HSE06+D3 gives tetragonal LiMg2InTe4 [I-42m] a theoretical band gap of 2.7 eV.

spin-polarised G0W0 from r²SCAN gives rhombohedral CuFeO3 [R-3] (start: r²SCAN) a lowest empty d level relative to the conduction band minimum (G0W0 on top of r²SCAN) of 0.00 eV.

PBEsol, from the optical spectrum gives tetragonal Ti2Si [I4/mcm] (wavelength: 633, thickness: 10) a ħω_p (Drude) of 3.12 eV.

r²SCAN+rVV10 predicts that RbAgHfSe3 [Cmcm] has a density ρ of 6.50 g/cm3, an E_hull (compound itself excluded from the hull) of 48 meV/atom and a cohesive energy of the solid of 4.33 eV/atom.

r²SCAN+rVV10 predicts that monoclinic Ag2CdGeTe3S [Cm] has a volume of 29 Å³/atom.

HSE06 predicts that G-La2Si2O7 [P21/c] has a theoretical direct band gap of 6.94 eV and a theoretical band gap in the presence of spin-orbit coupling of 6.94 eV.

r²SCAN+rVV10 predicts that CaIn2P2 [P63/mmc] has a maximum directional lattice thermal conductivity at 300 K from the Boltzmann transport equation with r2SCAN of 6.91 W m⁻¹ K⁻¹.

r²SCAN predicts that monoclinic LiSb3O8 [P21/c] has a formation energy of -1.6 eV/atom.